Computed values

## CoNi₂Zn(110) slab (P4/mmm), 7.1 Å thick
DFT (r2SCAN) results
γ_surf: 2.07 J m-2

## Lu₃TaO₇ (C222₁)
r²SCAN+rVV10 results
calculated widest DOS gap near the Fermi level E_F: 3.796 eV
calculated gap between the highest occupied and lowest unoccupied levels: 3.796 eV